Computed values

Formula & System & Method & Remark & Result \\
\hline
heterobilayer of SnSSe over ZrS2, stacked AbC BaC, with atomic planes S, Sn, Se from the bottom up in the upper layer & stacking notation starts at the bottom, capitals mark anions, common in-plane lattice imposed on the layers & rev-vdW-DF2 & not checked against measurements & electrostatic potential step (vacuum above minus below) 277.2 mV; interlayer shear mode of rigid layers 15.1 cm-1; interlayer breathing mode of rigid layers 33.7 cm-1 \\
bilayer of BiTeI (I-Bi-Te from the bottom) on BiTeI (Te-Bi-I from the bottom) in AbC AcB stacking & anion positions in capital letters, lowest atomic plane first & rev-vdW-DF2 & not checked against measurements & electrostatic potential step (vacuum above minus below) 6.1 mV; interlayer shear mode of rigid layers 10.4 cm-1; interlayer breathing mode of rigid layers 20.9 cm-1; mean electrostatic potential at the upper layer's atoms minus the lower's 6.0 mV \\
2L In2S3 (α-In2Se3 type, fourfold sides inward, AcBbA BcCaB) & P_⊥ = 8 GPa, sites bottom → top, anions uppercase & HSE06-D3(BJ) on r²SCAN+rVV10 geometries & not checked against measurements; a layer's own planes slip at some shifts, so it may keep its form only by symmetry & electrostatic potential step (vacuum above minus below) 70.4 mV \\
a bilayer of HfSSe (Se-Hf-S from the bottom) on ZrS2 midway between AbC AbC and AbC BcA stacking & sites lettered from the bottom, anions in capitals, strained to a common lattice & HSE06-D3(BJ) on r²SCAN+rVV10 geometries & not checked against measurements & electrostatic potential step (vacuum above minus below) 60.7 mV \\
2L In2Te3 (α-In2Se3 type, fourfold sides inward, AcBbA BcCaB) & anion positions in capital letters, lowest atomic plane first & HSE06-D3(BJ) on r²SCAN+rVV10 geometries & not checked against measurements; a layer's own planes slip at some shifts, so it may keep its form only by symmetry & electrostatic potential step (vacuum above minus below) -29.0 mV \\
bilayer of H-WSTe (S-W-Te from the bottom) midway between AbA BcB and AbA CaC stacking & anion positions in capital letters, lowest atomic plane first & rev-vdW-DF2 & not checked against measurements; rough, as the gap is nearly or fully closed & electrostatic potential step (vacuum above minus below) 2591.1 mV \\
a bilayer of ZrSSe (Se-Zr-S from the bottom) on ZrSSe (S-Zr-Se from the bottom) in AbC AcB stacking & sites lettered from the bottom, anions in capitals & optB86b-vdW & not checked against measurements & electrostatic potential step (vacuum above minus below) 92.8 mV; interlayer shear mode of rigid layers 15.8 cm-1; interlayer breathing mode of rigid layers 35.2 cm-1; mean electrostatic potential at the upper layer's atoms minus the lower's 78.9 mV \\
ZrSSe/ZrSe2 van der Waals bilayer midway between AbC AcB and AbC BaC stacking, upper ZrSSe layer with Se facing ZrSe2, S facing vacuum and Zr in between & stacking notation starts at the bottom, capitals mark anions, common in-plane lattice imposed on the layers & rev-vdW-DF2 & not checked against measurements & electrostatic potential step (vacuum above minus below) 52.5 mV \\
PtSSe/PtS2 van der Waals bilayer midway between AbC AbC and AbC BcA stacking, upper PtSSe layer with S facing PtS2, Se facing vacuum and Pt in between & stacking notation starts at the bottom, capitals mark anions, common in-plane lattice imposed on the layers & HSE06-D3(BJ) on r²SCAN+rVV10 geometries & not checked against measurements & electrostatic potential step (vacuum above minus below) 753.6 mV \\
parallel heterobilayer of CdCl2 on SnSe2 with AbC AbC stacking & stacking notation starts at the bottom, capitals mark anions, common in-plane lattice imposed on the layers & rev-vdW-DF2 & not checked against measurements & electrostatic potential step (vacuum above minus below) 76.3 mV; interlayer shear mode of rigid layers 15.2 cm-1; interlayer breathing mode of rigid layers 28.2 cm-1 \\
ZrSSe monolayer on a GaSe monolayer in AbbA BcA stacking, with ZrSSe ordered Se-Zr-S from the bottom & stacking notation starts at the bottom, capitals mark anions, common in-plane lattice imposed on the layers & HSE06-D3(BJ) on r²SCAN+rVV10 geometries & not checked against measurements & electrostatic potential step (vacuum above minus below) 4.0 mV \\
HfSSe/HfS2 van der Waals bilayer midway between AbC AcB and AbC BaC stacking, upper HfSSe layer with S facing HfS2, Se facing vacuum and Hf in between & stacking notation starts at the bottom, capitals mark anions, common in-plane lattice imposed on the layers & HSE06-D3(BJ) on r²SCAN+rVV10 geometries & not checked against measurements & electrostatic potential step (vacuum above minus below) -28.4 mV \\
heterobilayer of PtSSe over ZrS2, stacked AbC BaC, with atomic planes S, Pt, Se from the bottom up in the upper layer & stacking notation starts at the bottom, capitals mark anions, common in-plane lattice imposed on the layers & HSE06-D3(BJ) on r²SCAN+rVV10 geometries & not checked against measurements & electrostatic potential step (vacuum above minus below) 621.5 mV \\
SnSSe/SnS2 van der Waals bilayer midway between AbC AbC and AbC BcA stacking, upper SnSSe layer with S facing SnS2, Se facing vacuum and Sn in between & stacking notation starts at the bottom, capitals mark anions, common in-plane lattice imposed on the layers & optB86b-vdW & not checked against measurements & electrostatic potential step (vacuum above minus below) 330.3 mV \\
bilayer of GaSe-type GaInSe2 (Se-In-Ga-Se from the bottom) on ZrSe2 in AbC CbbC stacking & stacking notation starts at the bottom, capitals mark anions, common in-plane lattice imposed on the layers & rev-vdW-DF2 & not checked against measurements & electrostatic potential step (vacuum above minus below) 358.2 mV \\
bilayer of SnSSe (S-Sn-Se from the bottom) on SnSSe (Se-Sn-S from the bottom) in AcB CaB stacking & anion positions in capital letters, lowest atomic plane first & rev-vdW-DF2 & not checked against measurements & electrostatic potential step (vacuum above minus below) -37.5 mV; interlayer shear mode of rigid layers 19.7 cm-1; interlayer breathing mode of rigid layers 29.5 cm-1; mean electrostatic potential at the upper layer's atoms minus the lower's -40.4 mV \\
bilayer of BiTeCl (Te-Bi-Cl from the bottom) in AbC AbC stacking & anion positions in capital letters, lowest atomic plane first & rev-vdW-DF2 & not checked against measurements & electrostatic potential step (vacuum above minus below) -1961.2 mV; interlayer shear mode of rigid layers 14.2 cm-1; interlayer breathing mode of rigid layers 22.6 cm-1 \\
a bilayer of GaSe-type GaInS2 (S-Ga-In-S from the bottom) on SnSe2 in AbC BaaB stacking & sites lettered from the bottom, anions in capitals, strained to a common lattice & optB86b-vdW & not checked against measurements & electrostatic potential step (vacuum above minus below) -320.3 mV; interlayer shear mode of rigid layers 14.9 cm-1; interlayer breathing mode of rigid layers 26.2 cm-1 \\
bilayer of HfSSe (S-Hf-Se from the bottom) in AbC AcB stacking & anion positions in capital letters, lowest atomic plane first & r²SCAN+rVV10 & not checked against measurements & electrostatic potential step (vacuum above minus below) -52.7 mV; electron transfer from the lower layer to the upper -1.01 ×10¹² cm⁻² \\
bilayer of boron phosphide on WSSe (Se-W-S from the bottom) in AbA Bc stacking & stacking notation starts at the bottom, capitals mark anions, common in-plane lattice imposed on the layers & rev-vdW-DF2 & not checked against measurements & electrostatic potential step (vacuum above minus below) -545.1 mV; interlayer shear mode of rigid layers 28.6 cm-1; interlayer breathing mode of rigid layers 57.2 cm-1 \\
bilayer of WSiGeN4 (N-Ge-N-W-N-Si-N from the bottom) on MoSi2N4 in AbBcBbA CbBaBbC stacking & stacking notation starts at the bottom, capitals mark anions, common in-plane lattice imposed on the layers & HSE06-D3(BJ) on r²SCAN+rVV10 geometries & not checked against measurements & electrostatic potential step (vacuum above minus below) 550.0 mV \\
parallel bilayer of GaSe-type InTe in AbbA BccB stacking & anion positions in capital letters, lowest atomic plane first & optB86b-vdW & not checked against measurements & electrostatic potential step (vacuum above minus below) -44.2 mV; interlayer shear mode of rigid layers 12.5 cm-1; interlayer breathing mode of rigid layers 20.4 cm-1; mean electrostatic potential at the upper layer's atoms minus the lower's -44.9 mV \\
a bilayer of α-In2Se3-type Al2Te3 (fourfold side down) in AbBcA BaAcB stacking & sites lettered from the bottom, anions in capitals & optB86b-vdW & not checked against measurements; rough, as the gap is nearly or fully closed & electrostatic potential step (vacuum above minus below) -2121.4 mV; interlayer shear mode of rigid layers 11.9 cm-1; interlayer breathing mode of rigid layers 21.3 cm-1 \\
a bilayer of SnSSe (S-Sn-Se from the bottom) on PtSe2 in AbC AbC stacking & sites lettered from the bottom, anions in capitals, strained to a common lattice & HSE06-D3(BJ) on r²SCAN+rVV10 geometries & not checked against measurements & electrostatic potential step (vacuum above minus below) 372.5 mV \\
bilayer of MoSiGeN4 (N-Si-N-Mo-N-Ge-N from the bottom) midway between AbBcBbA BaAcAaB and AbBcBbA CbBaBbC stacking & anion positions in capital letters, lowest atomic plane first & HSE06-D3(BJ) on r²SCAN+rVV10 geometries & not checked against measurements & electrostatic potential step (vacuum above minus below) -1073.6 mV \\
parallel bilayer of GaSe-type InS on ZrSe2 in AbC CaaC stacking & stacking notation starts at the bottom, capitals mark anions, common in-plane lattice imposed on the layers & optB86b-vdW & not checked against measurements & electrostatic potential step (vacuum above minus below) 76.7 mV \\
bilayer of H-MoSeTe (Te-Mo-Se from the bottom) on H-MoSeTe (Se-Mo-Te from the bottom) in AbA BcB stacking & anion positions in capital letters, lowest atomic plane first & HSE06-D3(BJ) on r²SCAN+rVV10 geometries & not checked against measurements & electrostatic potential step (vacuum above minus below) -29.4 mV \\